Calculated properties

Within PBEsol on HSE06 geometries, a nearest-neighbor Sn$_{C}$–Be$_{C}$ pair in diamond (carbon) (charge +1, spin 1/2, about Cs symmetry, nucleus: C with 3 C at 1.50 to 1.52 Å and 1 Sn at 2.00 Å, with the most spin, mean of 2 alike) is found to have an isotropic ¹³C hyperfine coupling constant of 16.3 MHz, an axial component b of the carbon-13 hyperfine tensor (A∥ = a + 2b) of 17.2 MHz and a site spin magnetisation (Voronoi-cell integration) of 0.142 electrons.
A nearest-neighbor Ti$_{Si}$–P$_{C}$ pair in 4H-silicon carbide (4H polytype, charge 0, spin 1/2, on the quasi-cubic site of C and the quasi-cubic site of Si, about Cs symmetry, nucleus: C with 3 Si at 1.83 to 1.84 Å and 1 Ti at 2.04 Å, 2.04 Å from the atom with the most spin, mean of 2 alike) was studied in HSE06 (remark: not fully relaxed), where its isotropic ¹³C hyperfine coupling constant equals -7.64 MHz, its axial component b of the carbon-13 hyperfine tensor (A∥ = a + 2b) equals 2.36 MHz, its site spin magnetisation (Voronoi-cell integration) equals 0.026 electrons, its s contribution to the site's PAW-sphere spin magnetisation equals -0.001 electrons and its integrated p spin density inside the atomic PAW sphere equals 0.004 electrons.